{"compound": "CuAl2-type dichromium boride", "system": "F substituting for B, 1 out of 8", "method": "HSE06 hybrid DFT", "substitution energy E_sub [eV]": 4.49}
{"compound": "ScInAl2N4", "space_group": "No. 25", "system": "Cd substituting for Al (site 1 of 2), 1 out of 8", "method": "DFT (PBEsol)", "remark": "doubtful", "M_tot per cell [μ_B]": 0.000, "largest local magnetic moment (spin contribution) [μ_B]": 0.000}